Relaxed structures from a DFT study of these cases:
- an O vacancy with added F near the interface of SiO2 on the polar faces of Al0.25Ga0.75N
- an O vacancy near the interface of SiO2 on the polar faces of Al0.25Ga0.75N

They can include metastable forms and reference structures, such as a clean host or a free molecule. Learned potentials proposed many of the starting structures, and made any amorphous part.

A periodic cell (Al20FGa59H6N75O72Si33, net moment 1 μB), relaxed in r2SCAN:
266
Lattice="11.4786 0 0 -0.4415 11.4701 0 0.8757 -0.6175 24.9292" pbc="T T T"
N 2.261 8.84 0.425
N 8.457 7.181 0.492
N 4.585 11.056 0.563
N 9.362 4.156 0.662
N 6.206 4.893 0.726
N 3.259 5.717 0.693
N 0.119 6.445 0.674
N 5.39 7.928 0.661
N 1.832 0.41 0.85
N 7.183 1.902 0.849
N 0.994 3.393 0.826
N 10.714 9.561 0.822
N 7.743 10.32 0.818
N 10.333 1.136 0.911
N 4.091 2.699 0.938
Ga 7.992 5.404 1.238
Ga 1.881 7.028 1.237
Ga 10.255 7.71 1.214
Ga 4.057 9.294 1.19
Ga 6.751 0.082 1.327
Ga 3.702 0.847 1.278
Ga 11.113 4.698 1.313
Ga 7.178 8.515 1.293
Al 1.009 10.062 1.262
Al 0.552 1.657 1.44
Ga 8.97 2.392 1.384
Ga 2.744 3.977 1.405
Al 4.981 6.172 1.354
Al 9.444 10.855 1.408
Ga 5.869 3.169 1.481
N 7.987 5.445 3.223
N 1.929 7.01 3.224
N 10.229 7.718 3.189
N 7.111 8.485 3.237
N 4.061 9.224 3.192
N 1.054 9.983 3.177
N 6.725 0.09 3.279
N 3.68 0.855 3.257
N 0.58 1.648 3.303
N 8.924 2.407 3.328
N 2.762 3.998 3.34
N 11.123 4.689 3.26
N 4.962 6.216 3.255
N 9.395 10.797 3.282
N 5.861 3.206 3.394
Ga 0.121 6.48 3.847
Al 5.374 7.986 3.843
Al 2.336 8.756 3.85
Ga 10.731 9.501 3.832
Ga 1.904 0.33 3.85
Ga 10.274 1.127 3.9
Ga 7.16 1.875 3.947
Ga 4.073 2.652 3.925
Ga 0.986 3.44 3.926
Ga 9.346 4.21 3.904
Al 6.271 4.975 3.904
Al 3.216 5.748 3.886
Ga 8.466 7.219 3.864
Ga 7.611 10.275 3.888
Ga 4.522 11.019 3.89
N 1.885 0.342 5.797
N 10.259 1.118 5.836
N 6.271 4.969 5.801
N 3.182 5.753 5.789
N 0.139 6.447 5.819
N 8.465 7.236 5.813
N 5.357 8.021 5.754
N 2.353 8.733 5.77
N 10.711 9.51 5.777
N 7.561 10.309 5.844
N 7.135 1.841 5.886
N 4.06 2.646 5.87
N 0.946 3.45 5.86
N 9.391 4.215 5.854
N 4.538 11.005 5.858
Al 6.701 0.087 6.45
Ga 0.559 1.626 6.432
Ga 8.924 2.403 6.434
Ga 2.733 3.962 6.445
Al 11.132 4.7 6.434
Al 1.879 6.984 6.399
Ga 10.247 7.73 6.412
Al 4.081 9.248 6.426
Ga 1.003 10.021 6.404
Ga 9.369 10.784 6.406
Ga 3.644 0.838 6.462
Ga 5.839 3.187 6.477
Ga 8.024 5.459 6.498
Ga 4.955 6.242 6.488
Ga 7.12 8.499 6.457
N 6.684 0.109 8.346
N 11.127 4.67 8.322
N 1.88 6.964 8.297
N 10.21 7.742 8.348
N 4.116 9.218 8.338
N 0.993 10.078 8.349
N 9.36 10.78 8.345
N 3.605 0.875 8.431
N 0.576 1.585 8.377
N 8.912 2.394 8.365
N 5.802 3.224 8.439
N 2.764 3.921 8.387
N 7.077 8.469 8.418
N 7.975 5.432 8.456
N 5.003 6.231 8.483
Ga 10.247 1.109 8.921
Al 4.059 2.672 8.947
Ga 0.077 6.474 8.916
Ga 2.308 8.77 8.928
Ga 7.571 10.274 8.941
Al 1.859 0.339 8.983
Ga 7.137 1.901 8.995
Ga 0.983 3.398 9.005
Ga 9.364 4.177 9.005
Ga 3.211 5.698 9.042
Ga 10.706 9.512 8.978
Ga 4.5 11.011 9.005
Al 6.263 4.947 9.138
Ga 8.456 7.232 9.075
Al 5.368 7.993 9.12
N 4.038 2.686 10.807
N 11.584 6.506 10.835
N 2.283 8.725 10.842
N 1.847 0.376 10.892
N 10.227 1.125 10.869
N 0.947 3.327 10.949
N 9.391 4.097 10.946
N 10.672 9.533 10.918
N 7.573 10.294 10.863
N 7.204 1.904 10.951
N 3.144 5.73 11.042
N 8.466 7.223 11.018
N 4.46 10.983 11.021
N 6.269 4.926 11.11
N 5.322 8.046 11.079
Al 1.821 6.998 11.229
Ga 3.636 0.909 11.291
Ga 9.339 10.79 11.319
Al 8.947 2.361 11.434
Ga 6.697 0.113 11.528
Al 0.506 1.564 11.484
Ga 11.176 4.705 11.489
Ga 5.776 3.084 11.608
Ga 7.16 8.533 11.648
Ga 2.701 3.887 11.669
Ga 8.114 5.416 11.689
Ga 10.256 7.752 11.689
Al 3.91 9.232 11.673
Ga 0.973 10.021 11.695
Ga 4.929 6.23 11.814
O 5.293 2.146 13.132
O 11.68 1.147 13.152
H 2.751 3.752 13.188
O 11.432 5.181 13.222
H 10.434 7.857 13.206
O 7.041 0.023 13.282
F 9.268 2.071 13.276
O 3.148 9.106 13.253
O 8.742 5.27 13.391
O 7.533 8.959 13.4
O 4.987 6.226 13.652
O 9.106 11.067 13.857
Si 10.387 0.983 14.045
Si 7.506 10.424 14.045
Si 10.148 5.256 14.182
Si 5.378 2.384 14.724
O 6.51 3.554 14.928
Si 3.224 9.209 14.869
O 4.275 10.415 15.043
O 10.256 3.934 15.122
Si 4.358 6.35 15.134
O 3.873 2.752 15.201
O 10.218 6.512 15.23
O 3.127 5.273 15.27
O 3.731 7.802 15.42
O 10.701 1.469 15.526
O 6.919 10.447 15.555
O 5.87 1.171 15.672
O 1.285 3.263 15.658
Si 2.819 3.789 15.84
O 1.882 9.498 15.767
Si 5.444 11.052 15.938
Si 11.206 2.982 15.992
O 7.973 5.493 16.064
Si 7.312 4.004 16.255
O 5.395 6.241 16.401
Si 9.112 6.63 16.392
O 8.723 8.214 16.573
O 10.95 9.683 16.696
O 8.365 2.894 16.786
Si 1.022 9.4 17.144
O 3.093 3.818 17.413
Si 9.517 9.369 17.407
O 5.066 10.659 17.447
O 6.231 4.084 17.47
O 10.826 3.093 17.568
O 8.61 10.692 17.694
Si 5.812 5.606 17.841
O 9.675 6.198 17.851
O 1.107 7.965 17.947
Si 9.295 2.914 18.127
O 1.521 10.558 18.195
O 7.112 6.213 18.644
Si 3.228 4.635 18.779
O 4.54 5.593 18.824
O 9.165 1.535 18.936
O 9.923 8.871 18.899
Si 5.496 -0.372 18.997
Si 8.578 0.037 19.042
O 1.945 5.596 18.951
Si 8.641 5.736 19.017
O 8.817 4.121 19.108
O 4.555 0.942 19.174
O 7.005 0.094 19.295
Si 1.487 7.106 19.291
Si 1.751 -0.358 19.717
O 4.577 9.786 19.847
O 2.124 1.202 19.922
O 3.402 3.46 19.855
O 2.731 7.863 19.99
Si 3.598 1.882 20.103
O 11.259 10.861 20.14
Si 10.044 9.811 20.222
O 11.734 6.884 20.35
O 8.731 10.73 20.339
O 9.085 6.439 20.392
Si 3.36 9.159 20.724
O 2.224 10.31 20.781
Si 10.348 7.118 21.141
O 10.203 8.713 21.375
O 4.294 1.912 21.555
O 5.77 -0.241 22.077
O 3.662 8.706 22.264
Si 5.225 1.162 22.612
O 10.209 6.479 22.663
O 6.162 8.632 23.129
O 5.333 4.184 23.208
O 1.559 7.306 23.201
O 8.764 4.108 23.348
O 11.484 4.229 23.268
O 2.732 4.71 23.313
O 6.424 1.936 23.387
O 10.153 1.905 23.363
O 7.409 6.258 23.377
O 8.176 -0.559 23.546
O 1.524 0.886 23.474
O 4.677 6.605 23.508
O 8.735 8.334 23.53
Si 2.677 8.391 23.533
Ga 5.992 10.364 23.507
Ga 1.159 5.57 23.648
O 1.952 9.862 23.648
O 10.313 10.358 23.608
O 4.111 0.626 23.746
Ga 7.002 3.723 23.71
Si 8.964 6.753 23.681
Si 10.184 3.452 23.773
Si 4.184 5.077 23.817
Si 6.146 7.231 23.81
Ga 11.256 0.6 23.86
Si 2.68 -0.06 24.018
Si 8.838 9.861 23.975
H 1.898 2.764 24.73
H 11.537 9.036 24.73
H 8.017 1.259 24.752
H 5.066 2.135 24.855

A periodic cell (Al20FGa59H6N75O72Si33, charge -1), relaxed in r2SCAN:
266
Lattice="11.4786 0 0 -0.4415 11.4701 0 0.8757 -0.6175 24.9292" pbc="T T T"
N 2.256 8.845 0.415
N 8.452 7.187 0.487
N 9.357 4.16 0.65
N 4.582 11.058 0.555
N 6.202 4.895 0.715
N 3.256 5.719 0.682
N 0.115 6.448 0.664
N 5.387 7.931 0.653
N 1.826 0.412 0.839
N 7.178 1.906 0.838
N 0.989 3.396 0.816
N 10.71 9.565 0.811
N 7.739 10.325 0.806
N 10.329 1.14 0.9
N 4.086 2.702 0.927
Ga 7.987 5.408 1.236
Ga 1.877 7.031 1.233
Ga 10.252 7.715 1.213
Ga 4.053 9.296 1.189
Ga 6.748 0.086 1.325
Ga 3.697 0.849 1.276
Ga 11.109 4.701 1.308
Al 4.977 6.175 1.349
Ga 7.173 8.52 1.292
Al 1.004 10.065 1.261
Al 0.548 1.66 1.436
Ga 8.964 2.396 1.379
Ga 2.739 3.98 1.401
Al 9.44 10.858 1.404
Ga 5.863 3.172 1.477
N 3.674 0.858 3.247
N 11.117 4.692 3.249
N 7.981 5.448 3.214
N 4.957 6.219 3.245
N 1.924 7.013 3.213
N 10.225 7.722 3.18
N 7.106 8.489 3.23
N 4.056 9.226 3.182
N 1.049 9.985 3.167
N 6.72 0.094 3.269
N 0.575 1.652 3.293
N 8.918 2.411 3.317
N 2.757 4.001 3.329
N 9.39 10.8 3.271
N 5.855 3.21 3.385
Ga 0.116 6.483 3.847
Al 5.369 7.989 3.843
Al 2.33 8.76 3.849
Ga 10.727 9.505 3.834
Ga 1.899 0.332 3.852
Ga 10.269 1.13 3.899
Ga 7.155 1.879 3.946
Ga 4.067 2.655 3.926
Ga 0.981 3.444 3.926
Ga 9.341 4.214 3.903
Al 6.265 4.978 3.904
Al 3.211 5.751 3.884
Ga 8.462 7.222 3.863
Ga 7.607 10.28 3.889
Ga 4.516 11.023 3.89
N 5.35 8.023 5.746
N 1.878 0.344 5.787
N 10.251 1.122 5.825
N 9.386 4.219 5.845
N 6.264 4.972 5.795
N 3.176 5.756 5.78
N 0.135 6.451 5.807
N 8.46 7.24 5.805
N 2.348 8.736 5.758
N 10.707 9.513 5.769
N 7.555 10.313 5.835
N 4.531 11.008 5.847
N 7.129 1.845 5.878
N 4.053 2.649 5.862
N 0.94 3.455 5.851
Ga 0.552 1.628 6.434
Ga 8.919 2.406 6.436
Al 11.127 4.706 6.435
Al 1.874 6.989 6.402
Ga 10.243 7.735 6.417
Al 4.073 9.252 6.43
Ga 0.998 10.023 6.417
Ga 9.366 10.787 6.412
Al 6.693 0.09 6.45
Ga 3.634 0.839 6.47
Ga 5.83 3.19 6.481
Ga 2.728 3.966 6.45
Ga 8.018 5.463 6.5
Ga 4.947 6.245 6.493
Ga 7.114 8.503 6.458
N 6.675 0.114 8.338
N 11.119 4.676 8.316
N 1.875 6.966 8.285
N 10.207 7.742 8.34
N 4.114 9.223 8.328
N 0.989 10.08 8.344
N 9.354 10.784 8.338
N 3.596 0.877 8.423
N 0.564 1.59 8.363
N 8.903 2.401 8.36
N 5.793 3.227 8.436
N 2.76 3.924 8.385
N 7.074 8.472 8.408
N 7.968 5.435 8.45
N 4.995 6.233 8.477
Ga 10.241 1.114 8.922
Ga 0.08 6.482 8.923
Ga 7.564 10.279 8.94
Al 1.842 0.339 9.011
Ga 7.129 1.903 8.997
Al 4.049 2.67 8.956
Ga 0.976 3.399 9.005
Ga 9.359 4.182 9.009
Ga 2.3 8.777 8.968
Ga 10.711 9.513 9.009
Ga 4.488 11.012 9.011
Al 6.255 4.952 9.142
Ga 3.199 5.707 9.055
Ga 8.455 7.237 9.076
Al 5.362 7.997 9.119
N 4.041 2.682 10.811
N 11.588 6.514 10.837
N 2.322 8.7 10.843
N 1.824 0.438 10.875
N 10.212 1.134 10.866
N 7.197 1.908 10.947
N 0.933 3.352 10.937
N 9.383 4.103 10.947
N 10.633 9.518 10.913
N 7.551 10.307 10.857
N 8.455 7.215 11.011
N 4.449 10.987 11.02
N 6.263 4.928 11.109
N 3.14 5.72 11.052
N 5.342 8.04 11.066
Al 1.827 7.017 11.248
Ga 3.591 0.896 11.28
Ga 9.336 10.785 11.287
Al 8.937 2.366 11.437
Ga 6.677 0.117 11.526
Al 0.501 1.583 11.475
Ga 11.173 4.722 11.483
Ga 5.768 3.088 11.601
Ga 7.164 8.539 11.639
Ga 2.694 3.88 11.663
Ga 8.107 5.422 11.691
Ga 10.251 7.771 11.677
Al 3.909 9.212 11.654
Ga 4.924 6.239 11.816
Ga 0.915 10.03 12.106
O 5.321 2.172 13.144
O 11.642 1.268 13.159
H 2.727 3.728 13.184
O 11.426 5.168 13.226
H 10.369 7.793 13.2
O 7.028 0.027 13.282
F 9.215 2.086 13.288
O 3.307 8.951 13.276
O 8.73 5.264 13.401
O 7.549 8.973 13.391
O 5.004 6.217 13.663
O 9.094 11.097 13.894
Si 10.366 1.018 14.049
Si 7.507 10.436 14.039
Si 10.142 5.256 14.178
Si 5.388 2.394 14.73
Si 3.268 9.164 14.87
O 6.519 3.557 14.964
O 10.252 3.943 15.138
Si 4.391 6.347 15.149
O 4.233 10.444 15.054
O 3.882 2.769 15.204
O 10.222 6.508 15.237
O 3.131 5.297 15.28
O 10.696 1.479 15.54
O 3.828 7.809 15.514
O 6.901 10.438 15.547
O 5.867 1.176 15.682
O 1.29 3.28 15.665
Si 2.825 3.805 15.832
O 1.901 9.421 15.754
Si 5.432 11.053 15.926
Si 11.212 2.989 15.992
O 7.992 5.474 16.1
Si 7.329 3.986 16.285
O 5.431 6.175 16.41
Si 9.126 6.619 16.403
O 8.725 8.201 16.584
O 10.966 9.657 16.696
O 8.385 2.873 16.805
Si 1.041 9.364 17.124
O 3.11 3.825 17.407
Si 9.531 9.356 17.403
O 5.075 10.65 17.443
O 6.269 4.053 17.523
O 10.848 3.096 17.577
O 8.633 10.686 17.692
Si 5.837 5.578 17.864
O 9.696 6.198 17.865
O 1.112 7.943 17.957
Si 9.322 2.905 18.138
O 1.546 10.532 18.171
O 7.13 6.201 18.67
Si 3.245 4.628 18.777
O 4.558 5.584 18.841
O 9.927 8.855 18.898
Si 5.515 -0.383 18.989
Si 8.599 0.029 19.039
O 9.191 1.526 18.951
O 1.96 5.583 18.966
Si 8.662 5.728 19.027
O 8.846 4.113 19.122
O 4.579 0.933 19.174
O 7.025 0.08 19.29
Si 1.502 7.093 19.298
Si 1.768 -0.374 19.685
O 3.414 3.446 19.847
O 4.595 9.777 19.846
O 2.137 1.188 19.887
O 2.747 7.854 19.992
Si 3.608 1.869 20.088
O 11.275 10.85 20.11
Si 10.06 9.801 20.213
O 8.748 10.72 20.339
O 9.104 6.432 20.405
O 11.754 6.869 20.364
Si 3.374 9.155 20.719
O 2.236 10.304 20.762
Si 10.367 7.114 21.149
O 10.232 8.711 21.373
O 4.284 1.9 21.55
O 5.769 -0.245 22.073
O 3.666 8.71 22.263
Si 5.221 1.157 22.606
O 10.22 6.484 22.675
O 6.165 8.633 23.121
O 5.329 4.184 23.198
O 1.56 7.308 23.19
O 10.154 1.908 23.349
O 8.759 4.103 23.331
O 11.482 4.23 23.256
O 2.73 4.716 23.3
O 6.421 1.936 23.375
O 7.413 6.263 23.371
O 8.172 -0.556 23.533
O 1.522 0.889 23.461
O 4.68 6.605 23.497
O 8.738 8.341 23.514
Si 2.674 8.396 23.528
Ga 5.989 10.363 23.507
Ga 1.155 5.573 23.642
O 1.946 9.866 23.632
O 10.309 10.365 23.593
O 4.108 0.624 23.739
Ga 6.999 3.724 23.705
Si 8.966 6.762 23.68
Si 10.18 3.454 23.762
Si 4.182 5.079 23.81
Si 6.147 7.233 23.805
Ga 11.255 0.605 23.855
Si 2.675 -0.059 24.011
Si 8.836 9.867 23.966
H 8.012 1.261 24.742
H 1.893 2.766 24.719
H 11.533 9.039 24.719
H 5.06 2.138 24.844

A periodic cell (Al20FGa59H6N75O72Si33, net moment 1 μB), relaxed in r2SCAN:
266
Lattice="11.4786 0 0 -0.4415 11.4701 0 0.8757 -0.6175 24.9292" pbc="T T T"
N 2.289 8.841 0.449
N 8.487 7.177 0.499
N 4.617 11.063 0.587
N 9.395 4.157 0.688
N 6.233 4.896 0.749
N 3.286 5.719 0.725
N 0.151 6.448 0.708
N 5.415 7.934 0.689
N 10.747 9.568 0.846
N 7.779 10.327 0.842
N 1.871 0.416 0.865
N 10.367 1.134 0.93
N 7.217 1.905 0.868
N 1.025 3.397 0.85
N 4.125 2.7 0.953
Ga 10.285 7.716 1.238
Ga 4.086 9.302 1.218
Ga 3.736 0.85 1.308
Ga 11.145 4.702 1.343
Ga 8.023 5.407 1.259
Ga 1.911 7.035 1.271
Ga 7.213 8.518 1.311
Al 1.044 10.069 1.287
Ga 6.786 0.086 1.351
Ga 9.006 2.393 1.408
Ga 2.777 3.977 1.431
Al 5.012 6.177 1.38
Al 9.478 10.858 1.441
Al 0.586 1.659 1.46
Ga 5.902 3.172 1.502
N 8.028 5.458 3.246
N 10.268 7.732 3.217
N 4.098 9.235 3.222
N 1.094 9.994 3.204
N 6.769 0.096 3.302
N 3.718 0.863 3.284
N 0.619 1.654 3.323
N 11.163 4.699 3.289
N 4.999 6.228 3.28
N 1.965 7.024 3.258
N 7.152 8.494 3.26
N 9.438 10.804 3.312
N 8.968 2.413 3.352
N 5.903 3.214 3.414
N 2.799 4.007 3.363
Ga 1.942 0.339 3.882
Ga 10.318 1.133 3.934
Ga 4.114 2.662 3.945
Ga 9.385 4.219 3.929
Al 6.312 4.986 3.921
Al 3.254 5.759 3.91
Ga 0.156 6.493 3.877
Ga 8.508 7.233 3.896
Al 5.417 7.999 3.868
Al 2.374 8.771 3.885
Ga 10.775 9.513 3.869
Ga 7.656 10.284 3.92
Ga 4.566 11.03 3.917
Ga 7.204 1.882 3.97
Ga 1.023 3.445 3.951
N 1.93 0.355 5.829
N 6.317 4.99 5.815
N 3.225 5.772 5.813
N 8.517 7.262 5.849
N 5.407 8.042 5.781
N 2.396 8.754 5.812
N 10.767 9.53 5.818
N 10.313 1.127 5.868
N 7.186 1.852 5.906
N 4.106 2.663 5.883
N 0.987 3.458 5.882
N 9.435 4.228 5.877
N 0.179 6.467 5.852
N 7.62 10.324 5.877
N 4.591 11.021 5.883
Al 1.92 6.999 6.424
Al 6.758 0.099 6.482
Ga 3.694 0.855 6.479
Ga 0.607 1.637 6.481
Ga 8.977 2.41 6.463
Ga 5.889 3.203 6.483
Ga 2.774 3.974 6.456
Al 11.177 4.714 6.456
Ga 8.072 5.48 6.515
Ga 5.003 6.263 6.504
Ga 10.297 7.76 6.463
Ga 7.169 8.522 6.5
Al 4.133 9.27 6.454
Ga 1.049 10.046 6.462
Ga 9.426 10.8 6.461
N 11.18 4.69 8.34
N 1.923 6.98 8.327
N 6.752 0.118 8.375
N 3.668 0.903 8.434
N 0.639 1.595 8.428
N 8.973 2.401 8.385
N 5.855 3.248 8.435
N 2.804 3.938 8.392
N 10.271 7.794 8.411
N 4.17 9.248 8.369
N 1.058 10.112 8.429
N 9.434 10.796 8.401
N 8.028 5.465 8.466
N 5.053 6.264 8.5
N 7.127 8.501 8.465
Al 4.11 2.694 8.941
Ga 0.112 6.487 8.947
Ga 2.373 8.778 8.924
Al 1.953 0.388 9.049
Ga 10.304 1.126 9.009
Ga 7.19 1.922 9.004
Ga 1.028 3.41 9.038
Ga 9.41 4.19 9.011
Ga 3.267 5.704 9.035
Ga 7.654 10.302 9.011
Ga 4.555 11.058 9.032
Al 6.315 4.968 9.131
Ga 8.509 7.261 9.105
Ga 10.766 9.56 9.09
Al 5.415 8.026 9.153
N 4.079 2.747 10.779
N 10.291 1.161 10.935
N 7.228 1.926 10.942
N 9.429 4.133 10.919
N 0.145 6.516 10.872
N 2.352 8.709 10.864
N 7.69 10.314 10.926
N 1.988 0.411 10.992
N 0.992 3.33 10.983
N 3.196 5.742 11.024
N 8.529 7.266 11.045
N 4.528 11.037 11.023
N 6.314 4.946 11.092
N 5.336 8.095 11.145
N 10.809 9.61 11.091
Al 1.868 6.974 11.199
Ga 6.787 0.133 11.526
Ga 3.801 1.019 11.511
Al 8.977 2.406 11.521
Ga 11.196 4.694 11.509
Al 0.551 1.57 11.578
Ga 5.814 3.096 11.572
Ga 1.164 10.075 11.563
Ga 9.414 10.875 11.588
Ga 2.746 3.911 11.658
Ga 8.158 5.431 11.662
Ga 7.211 8.561 11.683
Al 3.938 9.351 11.67
Ga 4.975 6.229 11.796
Ga 10.317 7.764 11.755
O 5.068 1.963 13.022
O 2.714 9.749 13.127
O 11.835 0.965 13.201
F 9.006 2.296 13.182
H 2.804 3.792 13.175
O 6.996 -0.025 13.295
O 11.412 5.132 13.251
H 10.519 7.863 13.273
O 8.714 5.319 13.371
O 7.507 8.924 13.456
O 5.009 6.026 13.62
O 9.137 11.009 13.695
Si 7.525 10.42 14.039
Si 10.101 5.183 14.174
Si 10.999 0.267 14.383
Si 5.21 2.25 14.635
O 3.293 7.678 14.623
Si 3.04 9.263 14.692
O 6.385 3.392 14.758
O 4.44 10.009 14.934
Si 4.167 6.343 14.958
O 3.737 2.693 15.143
O 10.128 3.849 15.089
O 3.026 5.215 15.243
O 10.168 6.438 15.231
O 5.613 0.997 15.561
O 10.733 1.332 15.569
O 1.158 3.229 15.621
O 6.964 10.487 15.566
Si 2.691 3.733 15.803
O 1.919 9.526 15.835
Si 11.079 2.892 15.944
O 7.791 5.532 15.904
Si 5.41 10.904 15.867
Si 7.132 4.028 16.06
O 5.082 6.568 16.32
Si 8.99 6.601 16.306
O 8.68 8.205 16.511
O 8.128 2.949 16.735
O 10.944 9.614 16.681
O 5.929 4.239 17.134
Si 1.003 9.362 17.18
O 2.937 3.761 17.38
Si 9.49 9.328 17.371
O 4.935 10.552 17.363
O 10.628 3.077 17.507
O 8.625 10.679 17.637
Si 5.604 5.739 17.652
O 9.49 6.141 17.775
O 1.1 7.907 17.93
Si 9.092 2.933 18.049
O 1.471 10.515 18.241
O 6.931 6.238 18.496
Si 3.131 4.588 18.733
O 4.384 5.621 18.695
O 8.957 1.545 18.847
Si 8.439 5.732 18.94
O 9.884 8.852 18.871
Si 4.963 10.999 18.918
Si 8.505 0.008 18.959
O 1.834 5.517 18.996
O 4.502 0.866 19.118
O 8.589 4.116 19.057
O 6.929 -0.06 19.181
Si 1.399 7.042 19.299
Si 1.709 -0.391 19.764
O 3.418 3.413 19.792
O 4.483 9.708 19.799
O 2.108 1.164 19.959
O 2.623 7.798 20.036
Si 3.596 1.837 20.072
Si 9.972 9.802 20.196
O 11.214 10.825 20.176
O 8.915 6.445 20.308
O 11.589 6.865 20.29
O 8.681 10.753 20.273
Si 3.296 9.096 20.729
O 2.179 10.264 20.817
Si 10.195 7.092 21.071
O 10.054 8.686 21.34
O 4.343 1.885 21.5
O 5.787 -0.264 22.083
O 3.657 8.658 22.257
Si 5.251 1.153 22.594
O 10.111 6.442 22.585
O 5.341 4.17 23.243
O 1.552 7.315 23.241
O 6.159 8.633 23.157
O 11.484 4.267 23.289
O 2.749 4.706 23.345
O 6.451 1.929 23.368
O 10.195 1.912 23.384
O 8.777 4.098 23.382
O 7.401 6.25 23.403
O 1.548 0.882 23.493
O 4.686 6.602 23.54
Ga 6.019 10.37 23.526
O 8.204 -0.564 23.564
O 8.741 8.326 23.573
Si 2.696 8.383 23.555
O 10.339 10.349 23.611
O 4.131 0.652 23.736
Ga 7.016 3.712 23.73
Ga 1.184 5.575 23.682
Si 8.958 6.74 23.688
O 2.001 9.867 23.666
Si 10.207 3.457 23.799
Si 6.152 7.234 23.841
Ga 11.282 0.592 23.879
Si 4.201 5.073 23.852
Si 2.715 -0.053 24.033
Si 8.867 9.857 23.998
H 8.056 1.26 24.771
H 1.929 2.77 24.754
H 11.568 9.042 24.754
H 5.09 2.127 24.869
